First-principles data

the Nb2CN (11-20) surface (P63/mmc, No. 194) (6.2 Å slab) was studied in HSE, where its calculated band-gap energy equals 0.00 eV.
Cs3Cl2Br (P-3m1, No. 164) was studied in HSE06@PBE, where its calculated minimum vertical band gap equals 5.670 eV.
The (11-20) surface of GdPtP (P-6m2) (10.3 Å film) was studied in GGA-PBEsol, where its net magnetization equals 2.34 μ_B/atom.
Within rVV10, a sheet of YHBrI (P63mc, No. 186) (thickness 1 layer) is found to have a heat of formation of -1.55 eV per atom.